First-principles data

Ca2BiSbO6 in R-3; HSE06; calculated lowest direct bandgap 4.23 eV; calculated E_gap with SO coupling 3.40 eV; calculated smallest same-k valence-to-conduction gap with SOC 3.87 eV